A Ga atom (bonded to 4 O; 3.06 Å from the defect) at an O vacancy holding two H (charge 0; as two H on metals; the missing O was bonded to 2 In and 1 Ga; nearest metals In at 1.8 Å, Ga at 1.8 Å, In at 2.3 Å, Ga at 3.1 Å and Ga at 3.2 Å) in amorphous mixed oxide of indium, gallium and zinc in the atomic proportions 1:3:2 was studied in HSE06 on r2SCAN geometries (remark: such values missed their lab check; a learned potential made the glass), where its ⁷¹Ga quadrupole coupling C_Q (eQV_zz/h) equals 13.2 MHz.
Within LAK on r2SCAN geometries, a Ga atom (bonded to 5 O; to 4 O without the defect; 3.73 Å from the defect) at an O vacancy holding one H (charge -1; as H on metal; the missing O was bonded to 3 Ga; nearest metals Ga at 1.5 Å, Ga at 1.6 Å, Ga at 2.1 Å, Ga at 2.7 Å and Ga at 3.4 Å) in amorphous mixed oxide of indium, gallium and zinc in the atomic proportions 1:4:1 (remark: such values missed their lab check; a learned potential made the glass; metals trap two of the electrons, and in HSE06 such forms are almost never as stable as charge +1) is found to have a ⁷¹Ga quadrupole coupling C_Q (eQV_zz/h) of -19.9 MHz.
A Ga atom (bonded to 4 O; 2.57 Å from the defect) at an O vacancy (charge +2; the missing O was bonded to 2 In and 1 Ga; nearest metals Ga at 2.1 Å, In at 2.5 Å, In at 2.5 Å, Ga at 2.6 Å and Ga at 3.3 Å) in non-crystalline InGaZnO4 was studied in r2SCAN meta-GGA (remark: such values missed their lab check; a learned potential made the glass), where its ⁷¹Ga quadrupole coupling C_Q (eQV_zz/h) equals 12.9 MHz and its EFG tensor asymmetry equals 0.84.
Within r2SCAN meta-GGA, a Ga atom (bonded to 5 O; 3.42 Å from the defect) at an O vacancy holding two H (charge 0; as two H on metals; the missing O was bonded to 1 In and 2 Ga; nearest metals Ga at 1.8 Å, In at 2.2 Å, Ga at 2.5 Å, Ga at 2.9 Å and Ga at 3.5 Å) in amorphous ternary oxide containing indium and gallium in a mole ratio of 3 to 1 (remark: such values missed their lab check; a learned potential made the glass) is found to have a ⁷¹Ga quadrupole coupling C_Q (eQV_zz/h) of -12.2 MHz and an EFG tensor asymmetry of 0.40.
Within HSE06 on r2SCAN geometries, a Ga atom (bonded to 5 O at 1.88 to 2.22 Å) in amorphous ternary oxide containing indium and gallium in a mole ratio of 2 to 1 (defect-free, quenched sample 1) (remark: such values missed their lab check; a learned potential made the glass) is found to have a ⁷¹Ga quadrupole coupling C_Q (eQV_zz/h) of -23.3 MHz.
A Ga atom (bonded to 4 O; 3.81 Å from the defect) (the higher in coupling of 2 such) at interstitial H (charge -1; as H on metal; nearest metals Zn at 1.6 Å, Zn at 1.7 Å, Zn at 2.9 Å, Ga at 3.2 Å and In at 3.5 Å) in amorphous mixed oxide of indium, gallium and zinc in the atomic proportions 1:1:4 was studied in HSE06 on r2SCAN geometries (remark: such values missed their lab check; a learned potential made the glass; usually not the lowest form at this charge; includes a lasting rearrangement of the glass), where its ⁷¹Ga quadrupole coupling C_Q (eQV_zz/h) equals 13.2 MHz.
A Ga atom (bonded to 4 O at 1.80 to 1.84 Å) in non-crystalline Ga2O3 (defect-free, quenched sample 4) was studied in r2SCAN meta-GGA (remark: such values missed their lab check; a learned potential made the glass), where its ⁷¹Ga quadrupole coupling C_Q (eQV_zz/h) equals 13.9 MHz and its EFG tensor asymmetry equals 0.08.
Within r2SCAN meta-GGA, a Ga atom (bonded to 4 O; to 5 O without the defect; 2.28 Å from the defect) at an O vacancy holding one H (charge +1; as H on metal; the missing O was bonded to 1 In, 2 Ga and 1 Zn; nearest metals Ga at 1.8 Å, Zn at 2.0 Å, Ga at 2.3 Å, In at 2.6 Å and In at 3.3 Å) in amorphous mixed oxide of indium, gallium and zinc in the atomic proportions 2:1:3 (remark: such values missed their lab check; a learned potential made the glass) is found to have a ⁷¹Ga quadrupole coupling C_Q (eQV_zz/h) of -27.1 MHz and an EFG tensor asymmetry of 0.23.
Within LAK on r2SCAN geometries, a Ga atom (bonded to 5 O; 3.42 Å from the defect) at an O vacancy (charge 0; the missing O was bonded to 3 In and 1 Zn; nearest metals In at 1.7 Å, In at 2.1 Å, Zn at 2.3 Å, In at 2.4 Å and Zn at 3.3 Å) in amorphous mixed oxide of indium, gallium and zinc in the atomic proportions 4:1:1 (remark: such values missed their lab check; a learned potential made the glass; it may ionize in a larger cell; the sign means little, as η is near 1) is found to have a ⁷¹Ga quadrupole coupling C_Q (eQV_zz/h) of 12.3 MHz.
Within LAK on r2SCAN geometries, a Ga atom (bonded to 5 O; 3.61 Å from the defect) at interstitial H (charge +1; as a hydroxyl; nearest metals Ga at 2.4 Å, Ga at 2.6 Å, Ga at 2.6 Å, Ga at 2.8 Å and Ga at 3.4 Å) in amorphous Ga-Zn oxide (Ga:Zn = 5:1) (remark: such values missed their lab check; a learned potential made the glass; includes a lasting rearrangement of the glass) is found to have a ⁷¹Ga quadrupole coupling C_Q (eQV_zz/h) of 15.0 MHz.
A Ga atom (bonded to 5 O at 1.89 to 1.95 Å) in amorphous In-Ga oxide (In:Ga = 1:2) (defect-free, quenched sample 1) was studied in LAK on r2SCAN geometries (remark: such values missed their lab check; a learned potential made the glass), where its ⁷¹Ga quadrupole coupling C_Q (eQV_zz/h) equals 17.1 MHz.
Within LAK on r2SCAN geometries, a Ga atom (bonded to 4 O; 3.46 Å from the defect) at interstitial H (charge +1; as a hydroxyl; nearest metals Ga at 2.3 Å, Zn at 2.4 Å, Ga at 2.5 Å, Ga at 2.9 Å and In at 3.3 Å) in amorphous In-Ga-Zn oxide (In:Ga:Zn = 2:1:2) (remark: such values missed their lab check; a learned potential made the glass; includes a lasting rearrangement of the glass) is found to have a ⁷¹Ga quadrupole coupling C_Q (eQV_zz/h) of -10.2 MHz.
Within r2SCAN with semicore states, a Ga atom (bonded to 4 O at 1.81 to 1.91 Å) in amorphous mixed oxide of indium, gallium and zinc in the atomic proportions 3:1:1 (defect-free, quenched sample 3) (remark: such values missed their lab check; a learned potential made the glass) is found to have a ⁷¹Ga quadrupole coupling C_Q (eQV_zz/h) of 18.0 MHz.
Within HSE06 on r2SCAN geometries, a Ga atom (bonded to 4 O at 1.82 to 1.93 Å) in amorphous mixed oxide of indium, gallium and zinc in the atomic proportions 5:1:6 (defect-free, quenched sample 1) (remark: such values missed their lab check; a learned potential made the glass) is found to have a ⁷¹Ga quadrupole coupling C_Q (eQV_zz/h) of 19.0 MHz.
Within r2SCAN meta-GGA, a Ga atom (bonded to 4 O; 3.75 Å from the defect) at an O vacancy (charge +2; the missing O was bonded to 2 In, 1 Ga and 1 Zn; nearest metals In at 2.0 Å, Zn at 2.2 Å, Ga at 2.3 Å, In at 2.7 Å and Zn at 3.3 Å) in amorphous mixed oxide of indium, gallium and zinc in the atomic proportions 1:3:6 (remark: such values missed their lab check; a learned potential made the glass; includes a lasting rearrangement of the glass) is found to have a ⁷¹Ga quadrupole coupling C_Q (eQV_zz/h) of 13.4 MHz and an EFG tensor asymmetry of 0.56.
A Ga atom (bonded to 4 O; 3.77 Å from the defect) at an O vacancy (charge +2; the missing O was bonded to 2 Ga and 1 Zn; nearest metals Zn at 2.2 Å, Ga at 2.3 Å, Ga at 2.3 Å, Ga at 3.0 Å and Ga at 3.2 Å) in amorphous In-Ga-Zn oxide (In:Ga:Zn = 1:2:1) was studied in r2SCAN meta-GGA (remark: such values missed their lab check; a learned potential made the glass; the sign means little, as η is near 1), where its ⁷¹Ga quadrupole coupling C_Q (eQV_zz/h) equals 7.3 MHz and its EFG tensor asymmetry equals 0.97.